Simulation summary

| formula | symmetry | case | method | remark | result |
|---|---|---|---|---|---|
| Bi1 Sb1 Sn2 Te5(010) surface | Cm | thickness t = 12.4 Å | rSCAN | doubtful: it includes the strain energy of another functional's geometry | surface energy per unit area 0.2 J/m2 |
| C1 Ga1 V3 | Cmcm | boron incorporated on the carbon sublattice, 1 out of 6 | r2SCAN meta-GGA | - | energy of substitution 0.9 eV |
| Ag2 Ge1 Te3(110) surface | Cmc2₁ | thickness t = 19.8 Å | HISS | - | ionisation energy 5.7 eV |
| As2 K2 Pb1 Sn1 | P3m1 | - | DFT (PBEsol) | - | volume per atom 32 Å³/atom |
| HfZrInAl | P4mm | neutral Zr-on-Hf antisite, 32-atom cell, from the pure elements | r2SCAN meta-GGA | - | ΔE_f -0.3 eV |
| Ir3 Ni1(110) surface | Pmmm | thickness t = 8.7 Å | HSE06 hybrid DFT | - | calculated bandgap 0.0 eV |
| Cr2 Fe1 N1 Rh1 | P4/mmm | neutral vacancy on the chromium sublattice, supercell of 30 atoms | r2SCAN meta-GGA | - | near-Fermi-level density of states (DOS, window half-width ≈ 0.4 eV) 0.870 states/eV per atom; near-E_F spin polarization 11.11 %; cell spin magnetic moment 45.35 μ_B; largest single-site spin moment (m_max) 2.977 μ_B |
| Ga2 Ir1 Sc1 | P2₁/m | titanium incorporated on the scandium sublattice, 1 out of 8 | DFT (PBEsol) | - | near-Fermi-level density of states (DOS, window half-width ≈ 0.4 eV) 0.574 states/eV per atom |
| Au1 Co1 Cu4 Sn6(100) surface | C2/m | thickness t = 18.7 Å | HSE12 | doubtful: it includes the strain energy of another functional's geometry | surface energy per unit area 1.0 J/m2 |
| ZnSnSbBi | R3m | (11-20) surface, 9.1 Å film | MACE-MPA-0 (machine-learned potential) | - | surface energy per unit area 0.3 J/m2 |
| As1 Mn1 Mo1(110) surface | F4̄3m | thickness t = 11.9 Å | DFT (PBEsol) | - | calculated bandgap 0.0 eV |
| Cs2KCdF6 | C2/m | neutral F vacancy (4-fold site), 30-atom cell | HSE06 hybrid DFT | - | near-Fermi-level density of states (DOS, window half-width ≈ 0.4 eV) 0.460 states/eV per atom |
| Al1 Co2 Si2 | P3̄m1 | iridium incorporated on the aluminum sublattice, 1 out of 6 | MS-PBEl | doubtful: it includes the strain energy of another functional's geometry | energy of substitution 2.1 eV |
| VPt2S4Te2 | C2/m | sheet, 1 layer | r2SCAN meta-GGA | doubtful: the cells may differ in a second way, such as a distortion that only some of them made, so their differences needn't come from the stated change | electron work function 5.4 eV |
| N1 Sn1 Y2 | P6₃/mmc | - | MS0 | - | near-Fermi-level density of states (DOS, window half-width ≈ 0.4 eV) 0.331 states/eV per atom |
| Ba1 S4 Sr3 | Cmmm | neutral barium-on-strontium antisite defect (site 2 of 2), relative to the pure elements, supercell of 48 atoms | r2SCAN meta-GGA | - | ΔE_f 0.1 eV |